When the Pt_Si + Si_Pt antisite pair in LaPt$_2$Si$_2$ (space group P4/nmm) (charge: 0) is calculated with r2SCAN, the energy cost of swapping two nearby atoms is 1.42 eV.
When N$_{\mathrm{Se}}$ in chalcopyrite CuInSe$_2$ (space group I-42d) is calculated with r2SCAN with HSE06 band edges, the no. of unpaired electrons for defect charge 0 is 1 and the no. of unpaired electrons for defect charge -1 is 0.00.
When a (10-12)-oriented hexagonal BaTiO$_3$ surface (space group P6$_3$/mmc) (top layer 2 O, then Ba$_3$O$_3$ (out of Ba$_4$O$_4$), Ti and O, from the bulk band edges) is calculated with HSE06, the E$_{vac}$ − E$_{CBM}$ is 2.43 eV. In experiments on BaTiO3 (phase not stated), the electron affinity is 3.82 eV (conduction band minimum relative to vacuum).
We ran r2SCAN on a (10-10)-oriented Sc$_6$CoAl$_2$ surface (space group P-62m) (top layer Sc, then Al) and found that its γ$_{surf}$ is 1.34 J m⁻².
When BiRuO$_5$ (space group P1) is calculated with r2SCAN+rVV10, the calculated band gap of the monolayer is 0.33 eV, the calculated single-layer minimum direct E$_g$ (same spin channel) is 0.47 eV and the calculated energy gap of an isolated layer including spin–orbit effects is 0.31 eV.
We ran r2SCAN on Mg-vacancy-assisted migration of Mg-site Ni in rocksalt MgO (q = -2, unpaired electrons: 2) and found that its migration energy (E$_m$) for three-dimensional transport is 2.03 eV and its energy at the top of the highest solute-atom jump is 2.03 eV.
We ran r2SCAN on a (010)-oriented Sr$_2$LaPtO$_6$ surface (space group P2$_1$/c) (top layer O, then O and Sr) and found that its workfunction is 4.81 eV.
When Cs vacancy migration in Cs$_2$UO$_4$ (space group I4/mmm) (ion charge: 1, path: the easiest) is calculated with r2SCAN on a learned potential's paths, the migration barrier is 0.96 eV.